Within HSE06, interstitial Li complexed with Hf-site Ca in monoclinic HfO2 (remark: the host may rearrange around Ca_Hf–Li_i(+1); shallow levels aren't counted) is found to have a maximum stable defect charge q of 1 e.